Simulation summary

bare Ru(0001), reaction C2H3O2* → C2H3O* + O* at a full inhibitor layer of acetic acid (bound by AcOH → C2H3O2* + ½ H2; 7.6 per nm²), 1.57 nm² cell by r²SCAN+rVV10 (remark: this method missed its lab check on layers' densities and losses; other bonds change too; the products may lie far above their lowest places) => E_rxn, adsorbed final state 2.07 eV
HCOOH* → COOH* + H* on Mo(110) already carrying 5.3 × 10¹⁴ Cl adatoms/cm², periodic surface cell of 1.12 square nanometres by r²SCAN+rVV10//rev-vdW-DF2 (remark: not checked against measurements; the layer rearranges into a higher form than its reference, and a lower one may exist) => ΔrE for separately adsorbed species -0.71 eV
CH* → C* + H* on C-precovered Rh(111) (4.0 C atoms/nm²), periodic surface cell of 1.01 square nanometres by RPBE//rev-vdW-DF2 (remark: not checked against measurements) => ΔrE for separately adsorbed species 0.82 eV
Si(100)-(2×1) with one OH and one H per dimer, all OH on the same side of the dimer row, reaction O-H* + O-Hf(NEtMe)3* → (O)2Hf(NEtMe)2* + HNEtMe (later ligand exchange; following O-H* + Hf(NEtMe)4 → O-Hf(NEtMe)3* + HNEtMe; the grafted Hf is bonded to one O of the surface), 1.18 nm² simulation cell by rev-vdW-DF2//r²SCAN+rVV10 (remark: not checked against measurements; may be largely strain) => reaction energy with products at infinite separation -0.04 eV, E_rxn, adsorbed final state, no desorption -0.91 eV, energy cost of desorbing the gaseous product from the surface 0.87 eV
OH-terminated amorphous SiO2 (4.1 OH nm⁻²), reaction MoOF4 → MoOF3* + F* at a full inhibitor layer of bis(dimethylamino)dimethylsilane (bound by SiMe2(NMe2)2 + H* → SiC4H12N* + C2H7N; 2.1 per nm²), 1.45 nm² periodic slab model by r²SCAN+rVV10 (remark: not checked against measurements; a product has no bond to the surface, and might desorb; one patch of a glass that a learned potential made; the slab has a lower form) => ΔE, separated reactants → adsorbed products -0.73 eV
amorphous HfO2 with 6.7 OH per nm², reaction OH* + benzotriazole → C6H4N3* + H2O, 1.19 nm² cell by ωB97M-V//r²SCAN+rVV10 (remark: not checked against measurements; one patch of a glass that a learned potential made) => annealed-surface reaction energy, separated reactants to separated products -0.30 eV
CHNH(a) → HCN(a) + H(a) on IrAl(110)-Al/Ir by rev-vdW-DF2 (remark: not checked against measurements) => ΔrE for separately adsorbed species 0.28 eV
TiN(100) (clean surface), reaction Si(nPr)Cl3 → Si(nPr)Cl2* + Cl* (Si(nPr)Cl3 = trichloro(propyl)silane), 1.16 nm² periodic slab model by r²SCAN+rVV10 (remark: not checked against measurements) => ΔE, separated reactants → adsorbed products -2.10 eV
fluorinated α-Al2O3(0001) with 15.3 F/nm², ligand transfer F* + TiCl4 → Cl* + TiFCl3, which hands Cl to a top Al atom (originally bonded to 3 O and 3 F), in-plane supercell area: 1.37 nm2 by HSE06-D3(BJ)//r²SCAN+rVV10 (remark: not checked against measurements; a surface atom is also pulled from its site; the product has a lower form) => reaction energy from the separated reactants to the separated products 2.84 eV, desorption energy of the gaseous reaction product 1.48 eV
CH3C(O)CHCCHCH* + O* -> CH3C(O)CHCCHC* + OH* on Ir (111) by r²SCAN+rVV10//rev-vdW-DF2 (remark: not checked against measurements) => ΔrE for separately adsorbed species 0.30 eV
elementary step C2H5* + * → CH3CH* + H* on θ-CuAl2(001) with Al termination by rev-vdW-DF2 (remark: not checked against measurements) => ΔrE for separately adsorbed species 0.09 eV
clean (110) facet of W, reaction Zr(NMe2)4 → Zr(NMe2)3* + NMe2* (Zr(NMe2)4 = tetrakis(dimethylamido)zirconium) at a full inhibitor layer of acetic acid (bound by AcOH → C2H3O2* + ½ H2; 7.4 per nm²), less one molecule per cell,, 1.48 nm² periodic slab model by rev-vdW-DF2//r²SCAN+rVV10 (remark: not checked against measurements; the inhibitors move aside, over an unknown barrier) => ΔE, separated reactants → adsorbed products 1.40 eV
reaction Hdmap* → dmap* + H* on Al/Ni-terminated NiAl(110), Hdmap: 1-dimethylamino-2-propanol, dmap: 1-dimethylamino-2-propoxide by r²SCAN+rVV10//rev-vdW-DF2 (remark: not checked against measurements) => ΔrE for separately adsorbed species -0.92 eV